## SiGe3N4O2 in P1
r2SCAN+D3(BJ) results
remark: doubtful: it includes the strain energy of another functional's geometry
enthalpy of mixing ΔH_mix from the Cmc21 end members Si2N2O and Ge2N2O: 1.670 meV/atom